Computed values

Within HISS, Hf on In's site near the interface of amorphous HfO2 on amorphous In2O3 (3.0 Å into the amorphous In2O3 from interface 1, at a site bonded to 6 O) (remark: one site in one model; shallow levels aren't counted; includes a wider rearrangement of the stack) is found to have a stable charge state at the VBM of amorphous In2O3 of 3 e and a stable charge state at the CBM of amorphous In2O3 of 1 e.